Computed values

Formula, Space group, System, Theory, Remark, Result, experimental value
Sn8IrCoRu2Ca4, Cm, -, DFT (PBEsol), -, volume 21.5 A^3/atom, -
In3Au8, C2/m, "neutral missing gold atom (site 4 of 4), indium-rich, 33 atoms/cell", DFT (PBEsol), -, defect formation enthalpy ΔHf 0.07 eV, -
Mo6BaTe6, P-6, "neutral missing tellurium atom (site 1 of 2), supercell of 26 atoms", mTASK, -, theoretical highest occupied to lowest unoccupied eigenvalue gap 0.136 eV, -
ScFrSe2, P6_3/mmc, "(11-20) slab, thickness t = 4.0 Å", hybrid DFT (HSE06), -, average nearest-neighbor distance 2.882 Å; slab thickness between the outermost nuclei 3.085 Å; separation of the closest pair of atoms 2.588 Å, -
GeBi2Se4, R-3m, "freestanding sheet, number of layers: 2", hybrid DFT (HSE06), -, E_vac − E_CBM 4.84 eV, -
Cu3Ir2, R-3m, "(10-11) slab, thickness t = 9.2 Å", DFT (r2SCAN), -, density of electronic states g(E) within roughly 0.2 eV on either side of the Fermi level 0.807 states/eV per atom, -
SbSeCl, -, freestanding sheet, HISS+SOC, doubtful, VBM depth below vacuum 6.51 eV, -
Zr3HfS8, P2/m, -, HSE06+D3(BJ), -, theoretical E_gap 1.67 eV, -
GaTi3C, Pm-3m, -, DFT (PBEsol), -, density of electronic states g(E) within roughly 0.4 eV on either side of the Fermi level 0.651 states/eV per atom, -
GaMg2PN4, Pmn2_1, -, hybrid DFT (HSE06), -, theoretical widest DOS gap near the Fermi level EF 4.058 eV; theoretical highest occupied to lowest unoccupied eigenvalue gap 4.058 eV, -
Cu4Co, R-3m, "(0001) slab, thickness t = 10.3 Å", DFT (r2SCAN), -, density of electronic states g(E) within roughly 0.2 eV on either side of the Fermi level 0.399 states/eV per atom; spin polarization near the Fermi level -24.82 %; maximum local spin moment 1.921 μB, -
Ga4W2Ta, C2/m, -, DFT (PBEsol), -, density of electronic states g(E) within roughly 0.4 eV on either side of the Fermi level 0.470 states/eV per atom, -
CuMg3O4, Pm-3m, -, DFT (PBEsol), -, volume 9.3 A^3/atom, -
NiRuCa2Ge2, P-4m2, "iron substitutional on ruthenium, sublattice concentration 1/4", AM05, doubtful: it includes the strain energy of another functional's geometry, substitution energy E_sub 0.45 eV, -
LiRhSe2, P-3m1, "neutral Ar interstitial, 36-atom cell", DFT (PBEsol), -, strong-absorption onset (α = 10 μm⁻¹) 0.825 eV; reflectivity at 589 nm 44.96 %; extinction coefficient k at 589 nm 2.262; RI at 193 nm 1.917, -
Ni7Ta6, R-3m, -, r2SCAN+rVV10, -, density of electronic states g(E) within roughly 0.4 eV on either side of the Fermi level 0.959 states/eV per atom, -
ZrLaSbO6, P312, "(11-20) slab, thickness t = 5.4 Å", DFT (r2SCAN), -, E_vac − E_CBM 3.64 eV, -
AlIn4P2Sb3, P1, "neutral missing phosphorus atom (next to 4 In), relative to the pure elements, supercell of 30 atoms", DFT (PBEsol), -, defect formation enthalpy ΔHf 1.82 eV, -
cubic AlP, -, "antimony substitutional on phosphorus, sublattice concentration 1/27", PBE0-1/3, -, theoretical widest DOS gap near the Fermi level EF 3.380 eV; theoretical highest occupied to lowest unoccupied eigenvalue gap 3.380 eV, "undoped AlP (zincblende, F-43m): band gap 2.45 eV (298 K, indirect)"
RaAs2O6, P-31m, "neutral As vacancy, 27-atom cell", HISS, -, theoretical highest occupied to lowest unoccupied eigenvalue gap 1.690 eV; total magnetization of the cell 5 μB; maximum local spin moment 0.708 μB, -
In2Ag2MgSr, P-3m1, "(10-10) slab, thickness t = 12.3 Å", DFT (PBEsol), -, density of electronic states g(E) within roughly 0.2 eV on either side of the Fermi level 0.556 states/eV per atom, -
ZnCd4S5, Imm2, "(100) slab, thickness t = 6.1 Å", hybrid DFT (HSE06), -, VBM depth below vacuum 6.50 eV, -
Cs2KRhF6, Fm-3m, "Na substituting for K, 1 in 4", hybrid DFT (HSE06), doubtful: it includes the strain energy of another functional's geometry, substitution energy E_sub 0.35 eV, -
ZnLa2Mg, P4/mmm, -, DFT (PBEsol), -, theoretical E_gap 0.00 eV, -